DFT results

cesium tellurite in P-3
functional: r2SCAN+rVV10
orientation-averaged dn/dp: 23.97 10⁻³ per GPa
maximum stress-optic coefficient: 10.3 per TPa
highest AO figure of merit for longitudinal acoustic waves: 20.48 10⁻¹⁵ s³/kg
Brillouin figure (n⁷p²/ρv)_max: 181.1 10⁻⁹ m² s/kg

Sm2ThAlC in P4/mmm
functional: DFT (r2SCAN)
V/N: 25.4 Å3/atom

Cr2VN3 in P-62m
functional: DFT (r2SCAN)
remark: the magnetic order is undecided
site magnetic moment (max.): 0.73 μB
saturation magnetic polarisation J_s: 0.31 T
abs((N_↑ − N_↓)/(N_↑ + N_↓)) at E_F: 36 %
min(E_non-FM) − E_FM: 3 meV per magnetic atom

K2P3 in Fmmm
functional: r2SCAN+rVV10 with independent particles and r2SCAN+rVV10's gap
high-frequency dielectric constant ε_∞ in the independent-particle approximation: 6.95
polarization anisotropy of the absorption onset: 0.44 eV

Cd4BeS5 in I-4
functional: hybrid DFT (HSE06)
V/N: 22.7 Å3/atom

LiGaGe2N4 in I-4
functional: r2SCAN+rVV10
computed energy gap: 2.94 eV

Rb2CaAu2H2 in I4/mmm
functional: DFT (r2SCAN)
V/N: 27.0 Å3/atom

ScSCl in Pmmn
functional: r2SCAN+rVV10, averaged at 300 K
mean hole effective mass m_h*: 0.75 m_0

NiAs-type NiPb
functional: PBEsol, at 300 K with vibrations
V(300 K) from PBEsol including phonons: 18.58 Å3/atom

ZrGa3SiTe in P4/nmm
functional: DFT (r2SCAN)
solar absorptance α_s (flat surface): 28 %
plasmonic quality factor −ε_1/ε_2 at 633 nm: 0.36
reflectance R at λ = 633 nm: 69 %
daylight transmittance at a film thickness of 10 nm: 14 %
reflectance difference between polarizations at 633 nm: 4 points

lithium metathiogermanate in Imm2, temperature: 300
functional: DFT (r2SCAN)
κ_L along the highest-κ direction at 300 K (r2SCAN, BTE): 20.42 W/m-K
lowest directional κ_L at 300 K (r2SCAN): 7.80 W/m-K
r2SCAN anisotropy ratio (max/min) of the lattice thermal conductivity κ_L at 300 K: 2.6
κ_L (avg., isotopically pure, 300 K, r2SCAN-BTE): 12.57 W/m-K
mode-averaged phonon linewidth normalized by frequency at 300 K with the r2SCAN meta-GGA: 1.3 %
wave-like tunneling fraction of the lattice thermal conductivity at 300 K from the Boltzmann transport equation with r2SCAN: 1 %

Zr5AlPb3 in P63/mcm
functional: PBEsol, at 300 K with vibrations
V(300 K) from PBEsol including phonons: 21.84 Å3/atom

Cr2Ti2CN3 in P4/mmm
functional: DFT (r2SCAN)
site magnetic moment (max.): 2.28 μB
saturation magnetic polarisation J_s: 0.02 T
abs((N_↑ − N_↓)/(N_↑ + N_↓)) at E_F: 7 %
min(E_non-FM) − E_FM: -28.7 meV per magnetic atom

CaSnTe2 in R-3m, temperature: 300, carriers: holes, doping: 19
functional: r2SCAN's bands with HSE06's correction to the gap (with spin-orbit coupling)
computed E_gap with SO coupling: 1.29 eV

Fe6GaAs in P-6m2
functional: DFT (PBEsol)
minimum eigenvalue of the electron-phonon resistivity tensor ρ_e-ph at 300 K: 17.02 micro-ohm cm
average current spin polarisation with electron–phonon scattering alone: 57 %
magnitude of the mean phonon-limited current spin polarization: 57 %
maximum spin polarization of the phonon-limited current over all directions: 68 %

InGeBr3 in R-3
functional: optB86b-vdW
V/N: 33.0 Å3/atom

Na3BiZn2O6 in C2/m
functional: hybrid DFT (HSE06)
magnetic moment: 0.00 μB per atom

SrTlPb in P63/mmc
functional: DFT (r2SCAN)
mass per unit volume: 8.42 g/cm3
energy above the lowest-energy combination of other phases: 83 meV per atom
atomisation energy per atom: 2.64 eV per atom
DOS(E_F): 0.55 per eV per atom

Sc2Pt3In in P-3m1
functional: DFT (r2SCAN)
formation energy: -1.13 eV per atom

TaNbSn in P3112
functional: DFT (r2SCAN)
formation energy: -0.09 eV per atom

calcium hydride fluoride in F-43m
functional: DFT (r2SCAN)
computed smallest valence-to-conduction band separation at the same k-point: 5.57 eV

Na4Ti11O24 in C2/m
functional: DFT (r2SCAN)
ε(0): 38.5

CsTlSb2O4 in C2, start: r²SCAN
functional: GW (G0W0@r2SCAN)
computed energy gap: 3.75 eV

ScNiAs in P63mc
functional: r2SCAN+rVV10
formation energy: -1.08 eV per atom